At the HSE06 hybrid DFT level, a Pt-on-Zn substitution (PtZn) in cubic ZnTe (μi = μi(pure element) for every species) (remark: a hybrid suits this metal reservoir poorly; not checked against measurements) shows a formation energy (EF = Eg/2) of 1.74 eV, a lowest-formation-energy charge state at midgap of -1 e, a defect formation energy ΔHD,q (q = +1, EF = EV) of 1.75 eV, a defect formation energy ΔHD,q (q = 0, EF = EV) of 1.93 eV, a defect formation energy ΔHD,q (q = -1, EF = EV) of 2.90 eV and a defect formation energy ΔHD,q (q = -2, EF = EV) of 4.65 eV.

According to rev-vdW-DF2 with HSE06 band edges, a Bi-on-Sr substitution (BiSr) in cubic SrTiO₃ (μi = μi(pure element) for every species) (remark: not checked against measurements) has a formation energy (EF = Eg/2) of 4.14 eV and a lowest-formation-energy charge state at midgap of 1 e.

According to r2SCAN with HSE06 band edges, B on Zn's site in MgZn7Se8 (space group F-43m) (an ordered alloy, on the 24g site with 4 Se neighbours at a mean 2.46 Å, with the pure elements as reservoirs) (remark: not checked against measurements) has a formation energy (EF = Eg/2) of 2.63 eV and a lowest-formation-energy charge state at midgap of 1 e.

According to r2SCAN with HSE06 band edges, a vanadium-on-Si substitution in Si₂CN₄ (space group #41) (μi = μi(pure element) for every species) (remark: not checked against measurements) has a formation energy (EF = Eg/2) of 1.55 eV and a lowest-formation-energy charge state at midgap of 0.00 e.

At the r2SCAN with HSE06 band edges level, a vanadium-on-Dy substitution in cubic Dy₂O₃ (24d site, 6 oxygen neighbours, average distance 2.28 Å, growth conditions that minimize the formation energy, with vanadium at -0.04 eV and dysprosium at -2.58 eV relative to the pure elements) (remark: the guest's 4f shell is frozen; not checked against measurements) shows a formation energy (EF = Eg/2) of 1.07 eV.

According to r2SCAN with HSE06 band edges, an Au-on-Al substitution (AuAl) in GaAl₇N₈ (space group #8) (atomically ordered alloy, substitution at the 2a Wyckoff site, 4 neighbouring N atoms, average site–N distance 1.90 Å, atoms exchanged with the pure elements) (remark: not checked against measurements) has a formation energy (EF = Eg/2) of 8.09 eV and a lowest-formation-energy charge state at midgap of -1 e.

According to HSE06 hybrid DFT, a Mn-on-Pb substitution (MnPb) in tetragonal perovskite PbTiO₃ (μi = μi(pure element) for every species) (remark: a hybrid suits this metal reservoir poorly; not checked against measurements) has a formation energy (EF = Eg/2) of -1.57 eV, a lowest-formation-energy charge state at midgap of 1 e, a defect formation energy ΔHD,q (q = +1, EF = EV) of -3.13 eV, a defect formation energy ΔHD,q (q = 0, EF = EV) of -1.54 eV and a defect formation energy ΔHD,q (q = -1, EF = EV) of 1.37 eV.

According to HSE06 hybrid DFT, a Sr-on-Zr substitution (SrZr) in HfZrO₄ (space group #4) (atomically ordered alloy, each species in equilibrium with its pure elemental phase) (remark: a hybrid suits this metal reservoir poorly; not checked against measurements) has a formation energy (EF = Eg/2) of 4.20 eV, a lowest-formation-energy charge state at midgap of -2 e, a defect formation energy ΔHD,q (q = +2, EF = EV) of 6.22 eV, a defect formation energy ΔHD,q (q = 0, EF = EV) of 7.70 eV and a defect formation energy ΔHD,q (q = -2, EF = EV) of 9.93 eV.